Simulation summary

Q: What does r²SCAN give for ordered Zr0.6Ti0.4N (space group C2/m, #12) (under +6.75% shear between [001] and [010])?
A: The mean distance to the nearest neighbour is 2.141 Å, the shortest distance from N to its first shell of neighbours is 2.094 Å and the longest distance from N to its first shell of neighbours is 2.363 Å.